Computed values

Formula & Case & Functional & Result \\
\hline
first transition state in the aqueous cleavage of the Si-N bond of SiH(NH2)2-NHSiH3 (a cluster model of hydrogen-rich nitride or polysilazane) by F⁻ & 3 further explicit waters, etchant at 1 mol/L, associative path; at this point: Si-F forms & B3LYP-D4/C-PCM & Si–N distance to the leaving group 1.735 angstrom; imaginary frequency magnitude 124 cm⁻¹; length of the forming Si–F bond 2.401 angstrom; entering group–reaction centre–leaving group angle 80 degrees \\
gaseous Si(NMe2) & name: (dimethylamido)silicon & ωB97X-D3(BJ) & Si-N internuclear distance 1.705 angstrom \\
Si(SiH$_3$)$_2$(NH$_2$)–NHSiH$_3$ in an aqueous environment & prior to attack on the bond marked by the dash & B3LYP-D4/C-PCM & Si–N distance to the leaving group 1.744 angstrom \\
second intermediate in the aqueous cleavage of the Si-N bond of Si(OH)3-NH2 (a cluster model of silicon nitride) by water & 4 further explicit waters, in pure water, associative path; at this point: adduct & B3LYP-D4/C-PCM & Si–N distance to the leaving group 1.997 angstrom \\
second reaction intermediate for cleavage of the Si–N bond in Si(NHSiH$_3$)$_2$(OH)-NHSiH$_3$ (silicon nitride cluster model) by H$_2$PO$_4$⁻ in aqueous solution & 3 further explicit waters, etchant at 1 mol/L, associative path; at this point: adduct & B3LYP-D4/C-PCM & Si–N distance to the leaving group 2.075 angstrom \\
third intermediate in the aqueous cleavage of the Si-N bond of SiF3-NHSiH3 (a cluster model of silicon nitride) by H2PO4⁻ & 3 further explicit waters, etchant at 1 mol/L, associative path; at this point: adduct & B3LYP-D4/C-PCM & Si–N distance to the leaving group 1.956 angstrom \\
reactant complex of the gas-phase reaction Ru(cyclo[CHCHCHCHN])(EtCp) + SiF(OSiH3)3 → Ru(EtCp)F + Si(OSiH3)3(cyclo[NCHCHCHCH]) & singlet; second reactant: a molecular model of a fluoride; surface modeled: silica & ωB97X-D3(BJ) & Si-N internuclear distance for the bond formed in going from reactants to products 2.01 angstrom; Si-N MBO (bond formed on reaction) 0.63 \\
second intermediate in the aqueous cleavage of the Si-N bond of Si(OH)3-NHCH3 (a cluster model of SiCN) by F⁻ & 3 further explicit waters, etchant at 1 mol/L, associative path; at this point: adduct & B3LYP-D4/C-PCM & Si–N distance to the leaving group 1.968 angstrom; new Si–F bond length 1.726 angstrom; angle between the newly formed bond and the leaving-group bond 176 degrees \\
fourth intermediate in the aqueous cleavage of the Si-N bond of Si(NHSiH3)2F-NHSiH3 (a cluster model of silicon nitride) by HF with H3PO4 & 3 further explicit waters, etchant at 1 mol/L, its parts already together, associative path; at this point: adduct & B3LYP-D4/C-PCM & Si–N distance to the leaving group 1.929 angstrom; new Si–O bond length 1.716 angstrom; angle between the newly formed bond and the leaving-group bond 93 degrees \\
TS2 (Si(CH$_3$)(OH)$_2$-NHSiH$_3$ + H$_3$PO$_4$, Si–N cleavage, SiCN cluster model, aq.) & 3 further explicit waters, etchant at 1 mol/L, associative path; at this point: Si-N breaks & B3LYP-D4/C-PCM & Si–N distance to the leaving group 2.505 angstrom; imaginary frequency magnitude 99 cm⁻¹ \\
gaseous Si(NH2) & name: amidosilicon & ωB97X-D3(BJ) & Si-N internuclear distance 1.706 angstrom \\
third activated complex of the reaction in which an aqueous OH⁻ ion breaks the silicon–nitrogen bond of the SiCN model compound Si(NH$_2$)$_3$-N(CH$_3$)$_2$ & 3 further explicit waters, etchant at 1 mol/L, associative path; at this point: Si-N breaks & B3LYP-D4/C-PCM & Si–N distance to the leaving group 2.525 angstrom; imaginary frequency magnitude 93 cm⁻¹ \\